DFT results

[r2SCAN ΔSCF on r2SCAN+rVV10 geometries] InP(110) (clean surface), I atom (bonded to In of the surface) of reacted SiH2I2 (split into H2ISi (on In and P) and I (on In)), surface coverage 0.68 nm⁻² (remark: not checked against measurements; other products may be lower): core-level I 3d5/2 binding-energy shift (relative to I bonded to Si in gaseous SiH2I2) = -2.85 eV, initial-state part of the I 3d5/2 shift (relative to I bonded to Si in gaseous SiH2I2) = -0.96 eV, final-state (screening) part of the I 3d5/2 shift (relative to I bonded to Si in gaseous SiH2I2) = -1.89 eV
[DD-PBE0] substitutional F at the O site in low-density amorphous InGaZnO4 (ρ = 4.75 g/cm³), where the host O had bonds of 1.83 Å to Ga, 2.00 Å to Zn and 2.06 Å to In (remark: a learned potential made the glass; not checked against measurements; one site in one model): Fermi level, counted upwards from the conduction band minimum, at which the ion takes two electrons and parts into a neutral O vacancy and a distant ion (charge +1) = -0.51 eV
[LAK on r2SCAN geometries] a-In-Ga-O (cation ratio In:Ga = 1:2), Ga atom (bonded to 4 O at 1.83 to 1.88 Å), sample 8, generated by quenching, no defect introduced (remark: such values missed their lab check; a learned potential made the glass): quadrupole coupling C_Q of ⁷¹Ga = -12.2 MHz
[rev-vdW-DF2//r2SCAN+rVV10] B2H6 on rutile SnO2(110) with a fluorinated surface of 4.7 terminal and 4.7 bridging F per nm², adsorbed without dissociation, 0.78/nm² (remark: not checked against measurements; depends on the slab's thickness; at best metastable, as a reacted form is lower in r2SCAN+rVV10): adsorption energy (negative if bound) = -0.25 eV
[optB88-vdW//rev-vdW-DF2] c-CCHCH2CHCCHCH2CH/Pt(111) (remark: the same calculation in rev-vdW-DF2 missed its lab check): formation energy (against CH4(g) and H2(g)) = 7.39 eV
[optB88-vdW//rev-vdW-DF2] COOH adsorbed on Ru(0001) precovered with 2.5 acac per nm², 1.59 nm² cell, acac: acetylacetonate (remark: the same calculation in rev-vdW-DF2 missed its lab check on clean surfaces; the clean surface's cell may differ in width): change in adsorption energy from the clean surface (positive if weaker) = -0.12 eV
[r2SCAN+rVV10] H-covered AlN(0001), reaction H* + H* → H2(g) (recombinative desorption) at two neighbouring top atoms (Al-H and Al-H), 3/4 of top-layer atoms capped by H, 1.00 nm² supercell: change in the cell's outward dipole (after the step, with any gaseous product gone, from the surface before the step) = 0.17 e Å
[r2SCAN + one-dimensional multiphonon theory with HSE06 coupling] beta-silicon nitride, C at the Si position adjacent to Al at the Si position (CSi–AlSi), total spin moment of 1 μB in the 0 charge state and 0 μB in the -1 charge state, with a metastable structure in the 0 charge state (remark: from an extrapolated curve; near or past the s-wave limit, so it only shows fast capture; such values missed their lab check badly, and real capture can be far faster): direct multiphonon capture cross-section at 300 K (hole capture at charge -1) = 9.4e-14 cm²
[HSE06] O vacancy near the amorphous La2O3/amorphous SiO2 interface, 3.3 Å from interface 1 in a-SiO2, coordinated by 2 Si (remark: one site in one model; a metastable level; this method missed its lab check): transition level above valence band of amorphous La2O3 (+2/+1) = 1.12 eV, transition level below conduction band of amorphous La2O3 (+2/+1) = 3.60 eV, transition level above valence band of amorphous SiO2 (+2/+1) = 3.14 eV, transition level below conduction band of amorphous SiO2 (+2/+1) = 4.33 eV, transition level above valence band of amorphous La2O3 (+1/0) = 0.27 eV, transition level below conduction band of amorphous La2O3 (+1/0) = 4.45 eV
[HSE06] monoclinic zirconia, Si at the Zr position adjacent to Ca at the Zr position (SiZr–CaZr), charge -1, spin 1/2, about C1 symmetry, nucleus: O with 1 O at 2.13 Å and 3 Zr at 2.18 to 2.26 Å, with the most spin (remark: this charge is never the stable one): net p spin on the atom (in its PAW sphere) = 0.550 electrons
[r2SCAN on r2SCAN+rVV10 geometries] hydroxylated m-HfO2(-111) with terminal and bridging OH coverages of 2.3 and 2.3 nm⁻², surface O atom (bonded to H and Hf, and to Si of the adsorbate; 0.2 Å above the adsorbate-free surface's top heavy atom) beside intact adsorbed SiH2, surface coverage 0.76 nm⁻²: Bader charge of O (ground state) = -1.46 e, Bader charge of O (with the core hole, counting its charge) = -0.90 e
[r2SCAN with semicore states] amorphous In-Ga-Zn-O (In:Ga:Zn = 2:1:2), O atom (bonded to 2 In and 2 Zn at 2.06 to 2.20 Å), sample 5, generated by quenching, no defect introduced (remark: such values missed their lab check; a learned potential made the glass): quadrupole coupling C_Q of ¹⁷O = 3.16 MHz